Calculated properties

## SiH4 on the bare iridium (111) surface, coverage 0.98 per nm², reacted: split into SiH (on Ir) and 3 × H (on Ir), 3 Si-H bonds opened
rev-vdW-DF2 results
shortest bond from adsorbate Si to surface Ir: 2.30 Å

## surface-bound SiH2Cl on IrSi (011) in the b < a < c axis setting, Si-terminated
rev-vdW-DF2 results
shortest bond from adsorbate Si to surface Ir: 2.31 Å
shortest bond from adsorbate H to surface Ir: 1.77 Å
shortest bond from adsorbate Cl to surface Si: 2.51 Å
longest Si-H bond length within the adsorbate: 1.72 Å
Si-Cl bond length within the adsorbate: 2.22 Å